Rb2ScAlF4Cl4 [I4/mmm, no. 139] by r2SCAN => ΔE_f -3.04 eV per atom